First-principles data

Crystal, Space group, Method, Result
Fe6La2SrSi6, I4/mmm, DFT-r2SCAN, largest spin moment within a sphere 2.44 μB
RhTe6I3, R-3c, r2SCAN+rVV10, gap slope with pressure -65.4 meV/GPa; theoretical gap slope with log volume 1.22 eV; theoretical least direct gap slope with log volume 1.22 eV; hydrostatic bulk modulus 18.7 GPa
Cr2Tl2GeTe6, C2/m, r2SCAN+rVV10, mean Bader charge (Tl) 0.46 e; mean Bader charge (Cr) 1.00 e; mean Bader charge (Ge) 0.47 e; mean Bader charge (Te) -0.56 e
Bi2Y4AsP, P2/m, r2SCAN+rVV10, interband ε2 (0.5 eV) 4.1; interband ε2 (0.75 eV) 9.6; interband ε2 (1 eV) 10; interband ε2 (1.25 eV) 13; interband ε2 (1.5 eV) 12; interband ε2 (2 eV) 9.1
Ti2Ni3Pt4, C2/m, DFT-r2SCAN, bulk modulus 230 GPa
TiCrAgS4, P2, DFT-r2SCAN, mean Bader basin volume (Ag) 18.4 Å³; mean Bader basin volume (Cr) 9.5 Å³; mean Bader basin volume (Ti) 8.8 Å³; mean Bader basin volume (S) 24.3 Å³
La4GeSe2S, Imma, r2SCAN+rVV10, states at the Fermi level 0.41 per eV per atom
RuSc2Si2, P4/mbm, DFT-r2SCAN, unscreened plasma energy of free electrons 3.48 eV; least unscreened plasma energy over polarisations 2.61 eV; lowest plasmon 18.07 eV; sunlight absorbed by an opaque piece 48 %; daylight through a 10 nm film 23 %; width of hyperbolic range 0.00 eV
La2MgAl2, Cmmm, DFT-r2SCAN, permittivity at 633 nm (ε1) -2.4; permittivity at 633 nm (ε2) 22
Ni2GaAl3, P-4m2, DFT-r2SCAN, "electrons per atom (filled shells, Ni 3d) 8.9; band centre from the Fermi level (filled shells, Ni 3d) -2.27 eV; electrons per atom (filled shells, Ga 4s) 1.1; band centre from the Fermi level (filled shells, Ga 4s) -6.69 eV; electrons per atom (filled shells, Ga 4p) 2.2; band centre from the Fermi level (filled shells, Ga 4p) -3.48 eV"
RhNiHf4, I422, DFT-r2SCAN, plasma frequency 2.73 eV; rms Fermi velocity 1.98 ×10⁵ m/s; resistivity times mean free path 14.3 ×10⁻¹⁶ Ω m²; lowest plasma frequency 2.67 eV; highest plasma frequency 2.83 eV; resistivity times mean free path along best axis 13.6 ×10⁻¹⁶ Ω m²
Cu5Pd6Ge, Cmmm, DFT-r2SCAN, shear modulus 42.0 GPa; Young's modulus 117 GPa; Poisson ratio 0.39; density 10.6 g/cm³; hydrostatic bulk modulus 174 GPa; universal anisotropy index 10